Simulation summary

| compound | space group | system | functional | remark | result |
|---|---|---|---|---|---|
| a single Co adatom on Cu(100) | - | - | DFT (PBEsol) | the same calculation in r2SCAN+rVV10 missed its lab check on metal adatoms | adsorption energy relative to the free atom (negative = bound) -3.704 eV |
| layered hexagonal GaN doped with 8.33 cat% Gd, held flat | - | on a wurtzite-phase (0001) template at -1% epitaxial strain, single quasirandom Ga44Gd4N48 supercell | HSE06 on r2SCAN+rVV10 geometries | not checked against measurements | energy referenced to the wurtzite film 550.6 meV per formula unit |
| the reaction Al(N(CH3)2)2* + Ta(CH3)3Cl2* → Al(N(CH3)2)2Cl* + Ta(CH3)3Cl* on Al-terminated Al3Ta(110) | - | - | rev-vdW-DF2 | this method puts whole depositions too far uphill; an adsorbed state has a lower form, perhaps behind a barrier | reaction energy at infinite separation of the adsorbed species -2.46 eV |
| O in place of one Si atom 3.4 Å below the Si/Ti-terminated TiSi(210) surface | - | axes b < c < a, O relaxes off the site | RPBE on rescaled rev-vdW-DF2 geometries | the same calculation in rev-vdW-DF2 missed its lab check on pure metals | substitution energy of O for Si (O referenced to gas-phase H2O minus H2, Si to solid Si) 0.71 eV; energy change on moving the impurity to this site from an equivalent site 5.0 Å below the surface -0.32 eV |
| a-In–Ga–Zn–O with cation ratio In:Ga:Zn = 2:1:1 | - | In atom (bonded to 5 O; 2.76 Å from the defect) at interstitial H (charge -1; as a hydroxyl; nearest metals Ga at 2.4 Å, In at 2.7 Å, In at 2.7 Å, In at 2.8 Å and In at 2.8 Å) | LAK on r2SCAN geometries | such values missed their lab check, which had only other elements; a learned potential made the glass; metals trap two of the electrons, and in HSE06 such forms are almost never as stable as charge +1; the sign means little, as η is near 1 | nuclear quadrupole interaction constant C_Q(¹¹⁵In) 98 MHz |
| CoSi2 | Fm-3m | free-standing 4.91 nm thick (111) film, 48 atomic layers, both faces Si-terminated and cut 0.77 Å above the next Co layer, 300 K, current along [1-21] | PBEsol on rescaled r2SCAN geometries | not checked against measurements | ballistic conductance divided by width (G_b/W) 47.7 G₀/nm; ballistic conductance per unit cross-sectional area 0.753 ×10¹⁵ S/m²; Sharvin conductance per unit area relative to the bulk value 0.919; relative conductivity σ/σ_bulk (constant-τ approximation, same τ for both) 0.761 |
| single interstitial Ca atom in a-Si4O5N2 | - | defect charge 0, ensemble average over cells | PBEsol on r2SCAN geometries | not checked against measurements; a learned potential made the glass; a lower path may be missing | barrier to diffuse 10 Å from its lowest-energy site 2.50 eV |
| diamond cubic Si | Fd-3m | Pd on Si's site, charge +1, spin 1/2, about C3v symmetry, nucleus: Si with 4 Si at 2.35 to 2.36 Å, 3.76 Å from the atom with the most spin, mean of 3 alike | r2SCAN on HSE06 geometries | the isotropic part lacks core polarization | isotropic ²⁹Si hyperfine parameter A_iso -23.3 MHz; ²⁹Si anisotropic HFCC A_aniso (A∥ = A_iso + 2A_aniso) -4.44 MHz |
| dimolybdenum nitride | I4_1/amd | freestanding 0.37 nm (101) film, 6-atomic-layer slab, Mo-terminated on both sides, unrelaxed spacing of 0.94 Å to the subsurface Mo/N layer, T = 300 K, transport along [1-1-1] | PBEsol on rescaled r2SCAN geometries | not checked against measurements | ballistic conductance divided by width (G_b/W) 5.93 G₀/nm; ballistic conductance per unit cross-sectional area 1.23 ×10¹⁵ S/m²; Sharvin conductance per unit area relative to the bulk value 1.34; relative conductivity σ/σ_bulk (constant-τ approximation, same τ for both) 1.01; percentage of ballistic conductance carried by majority-spin electrons 50 % |
| reaction Cu(iPr-amd)* → Cu* + iPr-amd* on Al-terminated θ-CuAl2(001) precovered with 21.9 Cu per nm² | - | 1.83 nm² cell, iPr-amd: N,N'-diisopropylacetamidinate | r2SCAN+rVV10//rev-vdW-DF2 | the same calculation in rev-vdW-DF2 missed its lab check on clean surfaces' barriers; the saddle has no imaginary mode on a rigid slab; the surface itself rearranges; counts from the reactant's rearranged layer; the layer is metastable | transition-state energy relative to the gas-phase reactant -5.04 eV; E_TS(covered) − E_TS(clean), both relative to the gas phase -1.10 eV |
| hydroxylated monoclinic HfO2(-111), with 2.3 terminal OH and 2.3 bridging OH per nm² | - | Hf atom (in C12H27HfO3; bonded to 3 O, and to 2 O of the surface) of the adsorbed product of the step O-H* + Hf(OtBu)4 → O-Hf(OtBu)3* + tBuOH, coverage 0.76 per nm² | r2SCAN ΔSCF on r2SCAN+rVV10 geometries | its lab check passed, but had no case like this; its calibration, in a metal, may not carry over; the product may have lower forms; less sure for a transition metal in a compound | Hf 4f7/2 BE (vs. E_vac of the adsorbate-free surface, one-point calibration to experiment) 21.36 eV |
| Pt_W in free-standing monolayer 2H-WSe2 | - | - | r2SCAN+rVV10 | a lower bound, as the guest's own compounds aren't counted; not checked against measurements | E_form of the neutral defect, W-rich, Pt reference: fcc bulk 3.56 eV; E_form of the neutral defect, Se-rich, Pt reference: fcc bulk 1.94 eV |
| amorphous Si3N4 with 4.3 NH2 and 4.3 NH per nm² | - | dimethylbis(methylcyclopentadienyl)hafnium adsorbed on a full inhibitor layer of acetic acid (bound by AcOH + NH2* → C2H3O2* + NH3; 4.3 per nm²), less one molecule per cell,, 1.16 nm² cell | transition-state theory on ωB97M-V//r2SCAN+rVV10 | not checked against measurements; crowded by its periodic images; one patch of a glass that a learned potential made; the slab has a lower form; with estimated vibrations | Arrhenius desorption activation energy of the intact molecule at 250 °C 1.02 eV; log10[k_des,mol (s⁻¹)] at 150 °C 6.2; log10[k_des,mol (s⁻¹)] at 250 °C 8.6; log10[k_des,mol (s⁻¹)] at 350 °C 10.1 |
| gaseous NbF4(NHMe)⁺ | - | doublet, cation of: tetrafluoro(methylamido)niobium | ωB97X-D3(BJ) | the ion is at best metastable | Nb(center)–F(ligand) distance 1.812 Å; interatomic distance d(Nb-N) 2.266 Å; smallest ∠(F–Nb–F) 97 degrees; widest F–Nb–F angle 120 degrees; θ_min(F–Nb–N) 81 degrees; largest F–Nb–N bond angle 178 degrees |
| dissociative electron ionisation of an isolated SbFBr2 molecule into SbBr2⁺, atomic fluorine and 2 outgoing electrons | - | - | CCSD(T)//ωB97X-D3(BJ) | not checked against measurements | minimum energy thermochemically required for the reaction at 0 K 12.67 eV |
| an adlayer of OH on Si-terminated NbSi2(10-12) | - | 1.53 nm² cell | r2SCAN+rVV10//rev-vdW-DF2 | not checked against measurements; lies above a mixture of thinner and denser layers in rev-vdW-DF2 | ΔE_f per adsorbate at 5.9 nm^-2 vs. H2O(g) and H2(g), mean -1.20 eV |